DFT results

PBE run on SnSi4Ge5 (I-4, tetragonal) (remark: doubtful: it includes the strain energy of another functional's geometry) finished: formation enthalpy = 0.06 eV per atom
RPBE run on tetragonal KHF2 finished: formation enthalpy = -2.35 eV per atom [measured: formation enthalpy = -2.4037 eV/atom (α, 298 K)]